Simulation summary

BaPd(SeO3)2 (space group C2/c)
functional: DFT-r2SCAN
low-frequency dielectric constant: 7.8

AsInO3 (space group R3m)
functional: DFT-r2SCAN
low-frequency dielectric constant: 7.2

BaCClNS (space group P2_1/m)
functional: DFT-r2SCAN
low-frequency dielectric constant: 7.1

CGa3N3Si (space group Pm)
functional: DFT-r2SCAN
low-frequency dielectric constant: 10.1